trigonal PdLiCsF6 (P312, no. 149) / r2SCAN+D3(BJ)-ATM / formation energy per atom -2.30 eV/atom
orthorhombic Sn2Al2Se3S (Fmm2, no. 42) / hybrid DFT (HSE06) / density of states N(E) averaged over approximately E_F ± 0.2 eV 0.239 states/eV per atom